Simulation summary

We ran rev-vdW-DF2 on bilayer MoSSe in AbA/AbA stacking with the S planes facing (bottom layer Se-Mo-S, top layer S-Mo-Se, read upward) (under a vertical pressure of 4 GPa, sites lettered from the bottom, anions in capitals) (remark: not checked against measurements; sensitive to the choice of valence shells) and found that its stacking energy (enthalpy) relative to AbA BcB is 215.88 meV per unit cell and its perpendicular distance between facing atomic planes of neighbouring layers is 3.260 angstrom.